At the optB86b-vdW level, Cu12Sb4S13 [I-43m] shows a calculated E_gap of 0.00 eV.
According to B3LYP, α-copper(I) azide has a calculated E_gap of 4.05 eV. Measurements on CuN3 (I41/a) find a band gap of 4.17 eV.
At the DD-RSH-CAM with spin-orbit coupling level, argyrodite Ag8GeS6 (using the r²SCAN-relaxed structure) shows a calculated E_gap of 1.75 eV. As measured, it has a band gap of 1.4 eV (single crystal).
At the DD-RSH-CAM with spin-orbit coupling level, CsBa2SnS4Cl [P21/c] (on the r2SCAN+rVV10 structure) shows a calculated E_gap of 4.72 eV. In experiments on CsBa2SnS4Cl (α, monoclinic), the band gap is 2.6 eV.